Calculated properties

Formula & Symmetry & System & Theory & Remark & Result \\
\hline
beta-beryllium nitride & - & (10-10) surface plane, 7.4 Å thick film & HSE06 hybrid DFT & - & surface energy σ 1.82 J/m² \\
Zr2Ti2BiSb & I4mm & (100) surface plane, 4.0 Å thick film & DFT (PBEsol) & - & density of electronic states g(E) within roughly 0.2 eV on either side of the Fermi level 1.434 states/eV per atom \\
alpha-lithium nitride & - & C atom occupying a N lattice site, 1 in every 8 substituted & BLYP+D3(BJ) & - & net magnetic moment of the simulation cell (spin only) 1 Bohr magnetons; maximum site-projected spin moment 0.594 Bohr magnetons \\
CsGaH2 & P21/m & - & HSE06 hybrid DFT & - & theoretical E_g 1.51 eV \\
SiSe2 (silicon diselenide) & P21/c & Bi atom occupying a Si lattice site (site 1 of 2), 1 in every 8 substituted & r2SCAN+D3(BJ) & - & substitution energy 1.64 eV \\
NbMoSn4 & I4/mcm & Pb atom occupying a Sn lattice site, 1 in every 16 substituted & r2SCAN meta-GGA & - & substitution energy 0.48 eV \\
ZrSiGe & Pm & - & mBEEF & - & density of electronic states g(E) within roughly 0.4 eV on either side of the Fermi level 0.284 states/eV per atom; mixing energy relative to ZrSi2 and ZrGe2 in the Cmcm structure 24.27 meV/atom \\
Y2TaNbSi2 & P-4m2 & neutral Y interstitial, supercell size: 24 atoms, reference: pure elements & r2SCAN+D3(BJ)+SOC & doubtful: it includes the strain energy of another functional's geometry & formation energy 3.46 eV \\